crystal; symmetry; method; remark; energy of mixing from Cr2CoGe and Mn2CoGe in the F-43m structure [meV/atom]
Mn5Cr3Co4Ge4; No. 215; LDA (VWN); doubtful: it includes the strain energy of another functional's geometry; -26.03